Simulation summary

| Formula | Case | Theory | Remark | Result |
|---|---|---|---|---|
| bare Cu(111) | Ge atom (bonded to 4 N) of intact adsorbed Ge(NMe2)4, coverage 1.14 per nm² | PBEsol ΔSCF on r²SCAN+rVV10 geometries | its lab check passed, but had no case like this; a 3p hole stands in for the 3d one; the hole is probably overscreened in this small cell | Ge 3d5/2 BE (vs. EF, one-point calibration to experiment) 31.61 eV |
| bare Ge(100) p(2×2) surface with tilted dimers | surface Ge atom (bonded to H and 3 Ge; 0.5 Å below the adsorbate-free surface's top heavy atom) beside reacted H2Se (split into HSe (on Ge) and H (on Ge)), surface coverage 0.78 nm⁻² | r²SCAN ΔSCF on r²SCAN+rVV10 geometries | its lab check passed, but had no case like this; a 3p hole stands in for the 3d one; other products may be lower | Ge 3d5/2 BE (vs. E_vac of the adsorbate-free surface, one-point calibration to experiment) 34.03 eV; Ge 3d5/2 binding energy shift relative to the substrate peak 0.23 eV; Ge 3d5/2 CLS in the initial-state approximation, relative to the substrate peak 0.08 eV; final-state contribution to the Ge 3d5/2 core-level shift relative to the substrate peak 0.15 eV |